formula	symmetry	system	theory	remark	result
tetragonal BaSrMnO4	I4mm, no. 107	Y(Sr) center, substituted fraction x = 1/4	r²SCAN+rVV10	-	total spin moment ms of the cell 1 Bohr magnetons; largest atomic spin magnetic moment 2.999 Bohr magnetons
Mo3InS3	P63/m	(0001) surface, 6.6 Å film	r²SCAN	-	E_vac − EF 4.53 eV
tetragonal RbCaSb(100) surface	P4/nmm, no. 129	16.0-Å-thick slab	LAK	-	CBM depth below vacuum 2.22 eV
orthorhombic K2FeC4O4	Fddd, no. 70	Rh(Fe) center, substituted fraction x = 1/4	r²SCAN+rVV10	-	substitutional energy 2.64 eV
monoclinic BaAu3Si	P21/m, no. 11	Pb(Si) center, substituted fraction x = 1/6	r²SCAN	-	substitutional energy 0.84 eV
tetragonal Sc3ZrSb2	P-4m2, no. 115	neutral Sc(Zr) center, 24-atom host supercell	r²SCAN	-	avg. 1NN radial relaxation around the defect (+ outward, − inward) 0.005 Å; maximum host-atom displacement 0.020 Å
Ga2Al2PAs3	Cm	neutral Al vacancy (next to 2 As and 2 P), 32-atom cell, from the pure elements	MS0	doubtful: it includes the strain energy of another functional's geometry	E_form 5.10 eV
monoclinic ordered BiSbS1.5Te1.5	P2/m, no. 10	2D sheet, 3 ML	HISS	-	ionisation energy 5.41 eV
tetragonal ZrPd7As2	I4/mmm, no. 139	-	r²SCAN+D3(BJ)-ATM	-	atomic volume 16.3 Å³ per atom
orthorhombic VPt2Pd6	Fmmm, no. 69	-	PET-OMat-S (machine-learned potential)	-	heat of formation -0.23 eV per atom
HfWTi2O8	P-4m2	-	MS-B86bl	-	density of states within about 0.4 eV of the Fermi energy 0.228 states/eV per atom
C15 TiCr2	-	Cu(Cr) center, substituted fraction x = 1/16	GGA-PBEsol	-	substitutional energy 0.96 eV